First-principles data

PBEsol gives a neutral N vacancy (site 3 of 3) in Hf3Zr3CN5 (No. 10) (24-atom supercell, referenced to the pure elements) an E_f of 3.4 eV.

r2SCAN+D3(BJ) predicts that a neutral W vacancy in 2H-WS2 (No. 194) (supercell size: 24 atoms, chemical potential limit: S-rich) has an E_f of 3.7 eV.